BeMnS₂ in R3m
functional: r2SCAN meta-GGA
largest site-resolved magnetic moment: 3.98 μ_B
μ0M: 0.00 T
energy by which FM order is favored over the best competing order: -214 meV per magnetic atom